Simulation summary

Compound & Space group & System & Theory & Result \\
\hline
Ca8Mg2Ir & C2/m & 193Ir Mössbauer spectrum & r2SCAN & Ir Mössbauer shift δ (w.r.t. Ir metal) 1.99 mm/s \\
tetragonal VNi14Pt & P4/mmm, no. 123 & - & r2SCAN & magnetisation μ0M 0.47 T; DOS spin polarization at EF -72 % \\
rhombohedral Hf2InP & R3m, no. 160 & - & r2SCAN & absorption cross section per unit volume of a small sphere in water from 400 to 700 nm 13 μm²/μm³; absorption cross section per unit volume of a small sphere in water from 700 to 1350 nm 5.3 μm²/μm³ \\
La3AgZn8 & R3m & - & r2SCAN & ρλ product along the least favorable axis 25.0 ×10⁻¹⁶ Ω m² \\
tetragonal LaZr2Cu & P4mm, no. 99 & - & r2SCAN & N(EF) 0.70 per eV per atom \\
hexagonal AcNiSb & P6_3/mmc, no. 194 & - & r²SCAN+rVV10 & E_f -0.91 eV per atom \\
orthorhombic Zr5Ru6Al & Immm, no. 71 & - & r2SCAN & principal component of the electric field gradient at the aluminum site -0.11 ×10²¹ V/m²; EFG asymmetry parameter η at the Al site 0.26; unsigned quadrupole coupling constant (QCC) of Al 0.377 MHz; highest NQR transition frequency for Al 0.112 MHz \\
orthorhombic RbSrCuF6 & Imma, no. 74 & - & r2SCAN & VB1–VB2 splitting in the spin channel of the VBM 0.35 eV \\